Crystal & Space group & Method & Result \\
\hline
orthorhombic NiO3Y perovskite & - & r2SCAN meta-GGA & O-p weight at the VB edge 57 % \\
O4Pb5S & No. 59 & r2SCAN+rVV10 & O-p weight at the VB edge 38 % \\
Ba2CuNaO3 & No. 123 & r2SCAN meta-GGA & O-p weight at the VB edge 53 %; Cu d character of the valence band edge 43 % \\
NiO4RbSn & No. 11 & r2SCAN meta-GGA & O-p weight at the VB edge 62 % \\
Ba7I6O4 & No. 12 & r2SCAN+rVV10 & O-p weight at the VB edge 83 % \\